formula; space group; theory; result
Rh7Ga intermetallic; Fm-3m, no. 225; r2SCAN; mean atomic volume 13.7 A^3/atom
ordered In0.75Ga0.25Sb; Pmm2, no. 25; r2SCAN+D4; formation energy from the elements -0.21 eV atom⁻¹